compound  space group  functional  remark  result
La₂Sc₃In₂N₇ (lanthanum scandium indium nitride)  R3m, no. 160  r2SCAN  doubtful  static ε_r 84.0
Zr₂Nb₄C₃ (zirconium niobium carbide)  P3̄m1, no. 164  BLYP  -  D(E) averaged from about 0.2 eV below to about 0.2 eV above E_F 0.820 states/eV per atom